Computed values

the molybdenum copper oxide Mo4Cu3O12 (space group Im-3, No. 204) was studied in r2SCAN meta-GGA, where its volume equals 10.8 Å^3/atom.
Pt4In3Sn (space group I4/mmm) was studied in r2SCAN meta-GGA (remark: without LO-TO splitting), where its highest phonon wavenumber at q = 0 (without LO–TO splitting) equals 173 1/cm.
Within DFT (PBEsol), MoAl8 intermetallic (space group I4/mmm, No. 139) is found to have an electronic density of states near the Fermi level (within about 0.2 eV) of 0.501 states/eV per atom.
the calcium oxide CaO2 (space group I4/mmm, No. 139) was studied in AM05 (remark: doubtful: it includes the strain energy of another functional's geometry), where its ΔH_f equals -1.85 eV atom⁻¹. As measured, it has a formation enthalpy of -157.5 kcal/mol (CaC2 type, 298 K).
C8H20Cl4Se2Sn (space group P2_1/c, No. 14) (P = 1 GPa) was studied in rVV10, where its theoretical band gap equals 2.25 eV.
Within HSE06@PBE, ordered Sn0.5Ge0.5Se (space group Pm, No. 6) (uniaxial strain ∥ [010]: +1.5%, transverse dimensions constant) is found to have a theoretical minimum direct energy gap of 1.402 eV.
TiAu8 intermetallic (space group I4/mmm, No. 139) was studied in MACE-MPA-0 (machine-learned potential), where its compression modulus equals 130 GPa.
Within vdW-DF, ordered W0.75Mo0.25O3 (space group Pmmm, No. 47) (biaxially strained by -0.8% in the (010) plane) is found to have an energy difference ΔE with respect to the unstrained lattice of 2.324 meV/atom and an avg. in-plane stress (+ = tension) of -3.324 GPa.
Within DFT-LDA, Cu2PtNiAl4 intermetallic (space group Imma, No. 74) (remark: doubtful: it includes the strain energy of another functional's geometry) is found to have an energy difference ΔE with respect to the P4/mmm ordered configuration of -2.041 meV/atom.
the neptunium palladium silicide NpPd2Si2 (space group I4/mmm, No. 139) ((110) plane strained biaxially by +3.6%, remaining dimensions unchanged) was studied in r2SCAN-L (remark: not the ground state), where its electronic density of states near the Fermi level (within about 0.2 eV) equals 0.828 states/eV per atom, its spin polarisation near the Fermi level equals 18.43 % and its largest atomic spin magnetic moment equals 3.729 μ_B.
PbMg5Se4Te2 (space group P3m1) was studied in DFT (PBEsol), where its CBM effective mass equals 0.85 m₀.
LiCa5Cd5Sn intermetallic (space group Imm2, No. 44) was studied in MACE-MPA-0 (machine-learned potential) (remark: without LO-TO splitting), where its highest phonon wavenumber at q = 0 (without LO–TO splitting) equals 211 1/cm.
Within DFT (PBEsol), perovskite-type Mn4C (space group Pm-3m) (+1.2% uniaxial strain along [001]) (remark: doubtful) is found to have a volume of 10.4 Å^3/atom.
Within LC-ωPBE, NaBaCoH6 (space group F-43m) (+3.38% shear strain between [110] and [001]) is found to have a theoretical band gap of 9.66 eV.
IrCo5Al6 intermetallic (space group Cmmm, No. 65) was studied in DFT (PBEsol) (remark: without LO-TO splitting), where its highest phonon wavenumber at q = 0 (without LO–TO splitting) equals 432 1/cm.
Sc4FePt (space group P4/mmm) was studied in PBEsol+SOC, where its electronic density of states near the Fermi level (within about 0.2 eV) equals 0.965 states/eV per atom.